First-principles data

hexagonal Cr<sub>2</sub>N, arsenic at the nitrogen position (site 1 of 2), 11.1% As | r2SCAN | density of states within about 0.4 eV of the Fermi level: 0.851 states/eV per atom
monoclinic hafnium niobium titanium oxide HfNb<sub>2</sub>TiO<sub>8</sub> (Pm, monoclinic), neutral niobium vacancy defect (site 1 of 2), 24-atom cell | PBEsol | density of states within about 0.4 eV of the Fermi level: 0.668 states/eV per atom
triclinic Mg<sub>10</sub>LaPd<sub>2</sub> intermetallic (P-1, triclinic) | GAM | density of states within about 0.4 eV of the Fermi level: 0.638 states/eV per atom
Ba2YMoO6 (Fm-3m), W substituting for Mo, 1 in 4 | r²SCAN+SOC | density of states within about 0.4 eV of the Fermi level: 0.379 states/eV per atom
hexagonal calcium lanthanum nickel germanide CaLaNi<sub>4</sub>Ge<sub>2</sub> (P-6m2, hexagonal), neutral calcium on the lanthanum site, 32-atom cell | HSE06 | density of states within about 0.4 eV of the Fermi level: 0.446 states/eV per atom
orthorhombic strontium niobium boride SrNbB<sub>4</sub> (Cmmm, orthorhombic) | TM | density of states within about 0.4 eV of the Fermi level: 0.277 states/eV per atom
hexagonal tantalum tungsten sulfide TaWS<sub>4</sub> (P-6m2, hexagonal), chromium at the tungsten position, 1 in 4 | r²SCAN+D3(BJ) | density of states within about 0.4 eV of the Fermi level: 0.342 states/eV per atom
Au7Zn (Fm-3m), Ag substituting for Zn, 1 in 4 | r2SCAN | density of states within about 0.4 eV of the Fermi level: 0.288 states/eV per atom
Sn3Ge7C2 (Cm), Sb substituting for Sn (site 1 of 3), 1 in 9 | SCAN+rVV10 | density of states within about 0.4 eV of the Fermi level: 0.172 states/eV per atom
trigonal calcium germanide CaGe<sub>2</sub> (P-3m1, trigonal), hafnium at the calcium position (7-fold site), 1 in 12 | PBEsol | density of states within about 0.4 eV of the Fermi level: 0.296 states/eV per atom
monoclinic Ti<sub>3</sub>CuAl<sub>2</sub> intermetallic (P2/m, monoclinic), neutral aluminum vacancy defect (site 2 of 3), 24-atom cell | HSE06 | density of states within about 0.4 eV of the Fermi level: 0.726 states/eV per atom
Sr2Pd3Au3Ga2 (C2/m) | LDA | density of states within about 0.4 eV of the Fermi level: 0.402 states/eV per atom